Computed values

Compound; Symmetry; Theory; Result
orthorhombic Sr4Au3Sn; Pmm2; r2SCAN meta-GGA; "shear modulus 16.4 GPa; Young's modulus 43.2 GPa; Poisson ratio 0.32; density 7.14 g/cm³; hydrostatic bulk modulus 38.9 GPa; universal anisotropy index 0.73"
tetragonal Cu2Au4Ga; I4/mmm; r2SCAN meta-GGA; "mean Bader charge (Cu) 0.37 e; mean Bader charge (Au) -0.37 e; mean Bader charge (Ga) 0.75 e"
tetragonal Sc5Si3; I4/mcm; r2SCAN meta-GGA; volume 19.2 Å³ per atom
orthorhombic Ta4IrC2; Cmcm; r2SCAN meta-GGA; mean interband ε2 from 800 to 2500 nm 43